Computed values

At the DFT-LDA level, InGa2Al2P5 (I-4m2) shows an energy of formation of -0.44 eV/atom.

According to DFT-LDA, a neutral S vacancy in Rb2CuTaS4 (Fddd) (32-atom cell, from the pure elements) (remark: doubtful: it includes the strain energy of another functional's geometry) has a defect formation energy of 4.06 eV.